[HSE06 on r2SCAN geometries] reduced-density amorphous InGaZnO4 (ρ = 5.24 g cm⁻³), O atom (bonded to 2 In and 1 Zn; 3.17 Å from the defect) at interstitial H (charge -1; as H on metal; nearest metals Ga at 1.6 Å, Zn at 2.4 Å, Zn at 2.4 Å, Zn at 2.8 Å and In at 3.0 Å) (remark: such values missed their lab check; a learned potential made the glass; usually not the lowest form at this charge): NQCC C_Q for ¹⁷O = 4.58 MHz
[r²SCAN] amorphous In-Ga-Zn-O (In:Ga:Zn = 4:2:3), O atom (bonded to 2 In and 1 Zn at 1.96 to 2.08 Å), defect-free, quenched sample 5 (remark: such values missed their lab check; a learned potential made the glass): NQCC C_Q for ¹⁷O = 3.74 MHz, EFG asymmetry parameter η = 0.50
[r2SCAN with semicore states] amorphous In-Ga-Zn-O (In:Ga:Zn = 1:3:2), O atom (bonded to 1 In and 2 Ga at 1.79 to 2.12 Å), defect-free, quenched sample 2 (remark: such values missed their lab check; a learned potential made the glass): NQCC C_Q for ¹⁷O = 5.06 MHz
[r2SCAN with semicore states] amorphous indium gallium oxide with an atomic In:Ga ratio of 1:5, O atom (bonded to 1 In and 2 Ga at 1.83 to 2.23 Å), defect-free, quenched sample 2 (remark: such values missed their lab check; a learned potential made the glass): NQCC C_Q for ¹⁷O = 4.70 MHz
[r2SCAN with semicore states] amorphous In-Ga-Zn-O (In:Ga:Zn = 2:1:1), O atom (bonded to 2 In and 1 Zn at 1.91 to 2.09 Å), defect-free, quenched sample 7 (remark: such values missed their lab check; a learned potential made the glass): NQCC C_Q for ¹⁷O = 4.39 MHz
[LAK on r2SCAN geometries] amorphous Ga2O3, O atom (bonded to 3 Ga at 1.82 to 1.95 Å), defect-free, quenched sample 3 (remark: such values missed their lab check; a learned potential made the glass): NQCC C_Q for ¹⁷O = 3.16 MHz
[r²SCAN] amorphous In-Ga-Zn-O (In:Ga:Zn = 2:1:2), O atom (bonded to 2 In, 1 Ga and 1 Zn; 2.52 Å from the defect) at an O vacancy holding one H (charge +1; as H on metal; the missing O was bonded to 1 In, 1 Ga and 2 Zn; nearest metals Zn at 2.0 Å, Zn at 2.0 Å, Ga at 2.2 Å, In at 2.9 Å and Zn at 3.1 Å) (remark: such values missed their lab check; a learned potential made the glass; includes a lasting rearrangement of the glass): NQCC C_Q for ¹⁷O = 2.86 MHz, EFG asymmetry parameter η = 0.85
[LAK on r2SCAN geometries] amorphous indium zinc oxide with an atomic In:Zn ratio of 1:3, O atom (bonded to 1 In and 3 Zn; 2.71 Å from the defect) at an O vacancy holding two H (charge 0; as two H on metals; the missing O was bonded to 2 In and 2 Zn; nearest metals Zn at 1.9 Å, Zn at 2.3 Å, In at 2.4 Å, In at 2.6 Å and Zn at 2.7 Å) (remark: such values missed their lab check; a learned potential made the glass; includes a lasting rearrangement of the glass): NQCC C_Q for ¹⁷O = 1.84 MHz